Crystal & Space group & Case & Method & Result \\
\hline
CaGaN & #129 & - & DFT (r2SCAN) & ρ$_{el}$-ph (T = 300 K, lowest-resistivity direction) 9.93 μΩ-cm; resistivity anisotropy ρ$_{max}$/ρ$_{min}$ 8.90; electrical resistivity due to phonon scattering at 77 K, calculated with Ziman's formula and the r2SCAN functional 2.31 μΩ-cm; r2SCAN phonon-limited TCR at 300 K 0.377 % per K; Drude relaxation time at 300 K (r2SCAN) 19.5 fs; plasma energy ħω_p (r2SCAN) 4.22 eV \\
BaInO & Pmma & - & DFT-PBEsol & ρ$_{el}$-ph (T = 300 K, lowest-resistivity direction) 22.78 μΩ-cm; resistivity anisotropy ρ$_{max}$/ρ$_{min}$ 92.60; resistivity due to phonon scattering at 77 K, calculated with Ziman's formula 8.15 μΩ-cm; temperature coefficient of resistivity (TCR) due to electron-phonon scattering at 300 K 0.345 % per K; electron mean free time in the Drude model at 300 K 7.0 fs; plasma frequency (PBEsol) 4.26 eV \\
B$_5$BeNbZr$_2$ & #156 & - & DFT-PBEsol & ρ$_{el}$-ph (T = 300 K, lowest-resistivity direction) 7.56 μΩ-cm; resistivity anisotropy ρ$_{max}$/ρ$_{min}$ 1.48; resistivity due to phonon scattering at 77 K, calculated with Ziman's formula 0.42 μΩ-cm; temperature coefficient of resistivity (TCR) due to electron-phonon scattering at 300 K 0.515 % per K; electron mean free time in the Drude model at 300 K 52.1 fs; plasma frequency (PBEsol) 3.33 eV \\
Bi$_2$HfNb & #11 & - & DFT (r2SCAN) & ρ$_{el}$-ph (T = 300 K, lowest-resistivity direction) 11.64 μΩ-cm \\
Co3Zn & Pm-3m & - & DFT-PBEsol & ρ$_{el}$-ph (T = 300 K, lowest-resistivity direction) 8.31 μΩ-cm; average current spin polarisation with electron–phonon scattering alone 90 %; magnitude of the mean spin polarization P of the phonon-limited conductivity 90 %; highest spin polarisation of the phonon-limited conductivity along any direction 90 % \\
Co$_2$Ni & #62 & - & DFT-PBEsol & ρ$_{el}$-ph (T = 300 K, lowest-resistivity direction) 2.16 μΩ-cm; average current spin polarisation with electron–phonon scattering alone 94 %; magnitude of the mean spin polarization P of the phonon-limited conductivity 94 %; highest spin polarisation of the phonon-limited conductivity along any direction 94 % \\
Fe7Ni8Ga & I4/mmm & - & DFT-PBEsol & ρ$_{el}$-ph (T = 300 K, lowest-resistivity direction) 3.92 μΩ-cm; average current spin polarisation with electron–phonon scattering alone 88 %; magnitude of the mean spin polarization P of the phonon-limited conductivity 88 %; highest spin polarisation of the phonon-limited conductivity along any direction 91 % \\
Ag$_2$Pd$_5$Sm & #139 & - & DFT-PBEsol & ρ$_{el}$-ph (T = 300 K, lowest-resistivity direction) 10.14 μΩ-cm; resistivity anisotropy ρ$_{max}$/ρ$_{min}$ 1.05; resistivity due to phonon scattering at 77 K, calculated with Ziman's formula 1.94 μΩ-cm; temperature coefficient of resistivity (TCR) due to electron-phonon scattering at 300 K 0.350 % per K; electron mean free time in the Drude model at 300 K 31.9 fs; plasma frequency (PBEsol) 3.86 eV \\
FeIr$_2$Sn & #123 & - & DFT-PBEsol & ρ$_{el}$-ph (T = 300 K, lowest-resistivity direction) 43.18 μΩ-cm; magnitude of the mean spin polarization P of the phonon-limited conductivity 0.00 %; highest spin polarisation of the phonon-limited conductivity along any direction 0.00 % \\
Fe$_6$MnV & #123 & - & DFT-PBEsol & ρ$_{el}$-ph (T = 300 K, lowest-resistivity direction) 12.19 μΩ-cm; average current spin polarisation with electron–phonon scattering alone -5 %; magnitude of the mean spin polarization P of the phonon-limited conductivity 5 %; highest spin polarisation of the phonon-limited conductivity along any direction 20 % \\
Al$_4$MgTi$_2$Zn & #47 & spin-orbit: if heavy & DFT (r2SCAN) & ρ$_{el}$-ph (T = 300 K, lowest-resistivity direction) 8.13 μΩ-cm; resistivity anisotropy ρ$_{max}$/ρ$_{min}$ 1.95; Ziman resistivity ρ$_e$-ph at T = 77 K (r²SCAN plus SOC correction, if any) 0.85 μΩ-cm; relative increase in electron-phonon resistivity with temperature at 300 K in r²SCAN (spin-orbit correction included, if any) 0.405 % per K; r2SCAN Drude scattering time τ of electrons at 300 K, including any SOC correction 25.9 fs; r2SCAN plasma energy including any spin-orbit correction 4.33 eV \\
IrSb$_2$Ta$_9$ & #147 & - & DFT-PBEsol & ρ$_{el}$-ph (T = 300 K, lowest-resistivity direction) 275.42 μΩ-cm; resistivity anisotropy ρ$_{max}$/ρ$_{min}$ 1.20; resistivity due to phonon scattering at 77 K, calculated with Ziman's formula 57.81 μΩ-cm; temperature coefficient of resistivity (TCR) due to electron-phonon scattering at 300 K 0.347 % per K; electron mean free time in the Drude model at 300 K 5.2 fs; plasma frequency (PBEsol) 1.80 eV \\
Co$_3$FeNi$_2$ & #189 & - & DFT-PBEsol & ρ$_{el}$-ph (T = 300 K, lowest-resistivity direction) 2.56 μΩ-cm; average current spin polarisation with electron–phonon scattering alone 91 %; magnitude of the mean spin polarization P of the phonon-limited conductivity 91 %; highest spin polarisation of the phonon-limited conductivity along any direction 94 % \\
Mo2RuAl4B2 & Cmmm & spin-orbit: if heavy & DFT (r2SCAN) & ρ$_{el}$-ph (T = 300 K, lowest-resistivity direction) 19.54 μΩ-cm; resistivity anisotropy ρ$_{max}$/ρ$_{min}$ 9.24; Ziman resistivity ρ$_e$-ph at T = 77 K (r²SCAN plus SOC correction, if any) 3.14 μΩ-cm; relative increase in electron-phonon resistivity with temperature at 300 K in r²SCAN (spin-orbit correction included, if any) 0.430 % per K; r2SCAN Drude scattering time τ of electrons at 300 K, including any SOC correction 20.6 fs; r2SCAN plasma energy including any spin-orbit correction 2.59 eV \\
AsSc$_4$Se$_3$ & #194 & spin-orbit: if heavy & DFT (r2SCAN) & ρ$_{el}$-ph (T = 300 K, lowest-resistivity direction) 24.25 μΩ-cm; resistivity anisotropy ρ$_{max}$/ρ$_{min}$ 2.96; Ziman resistivity ρ$_e$-ph at T = 77 K (r²SCAN plus SOC correction, if any) 3.96 μΩ-cm; relative increase in electron-phonon resistivity with temperature at 300 K in r²SCAN (spin-orbit correction included, if any) 0.374 % per K; r2SCAN Drude scattering time τ of electrons at 300 K, including any SOC correction 16.6 fs; r2SCAN plasma energy including any spin-orbit correction 3.08 eV \\
H$_2$Na$_2$Pd & #139 & spin-orbit: if heavy & DFT (r2SCAN) & ρ$_{el}$-ph (T = 300 K, lowest-resistivity direction) 27.43 μΩ-cm; resistivity anisotropy ρ$_{max}$/ρ$_{min}$ 13.68; Ziman resistivity ρ$_e$-ph at T = 77 K (r²SCAN plus SOC correction, if any) 4.94 μΩ-cm; relative increase in electron-phonon resistivity with temperature at 300 K in r²SCAN (spin-orbit correction included, if any) 0.491 % per K; r2SCAN Drude scattering time τ of electrons at 300 K, including any SOC correction 42.7 fs; r2SCAN plasma energy including any spin-orbit correction 1.70 eV \\